| Compound | Space group | Method | Computed electronic band gap [eV] |
|---|---|---|---|
| Na5CuO2Te | P4/mmm | DFT-HSE06 | 2.63 |
| Mg2In2Br5Cl | I4/mmm | DFT-PBEsol | 2.87 |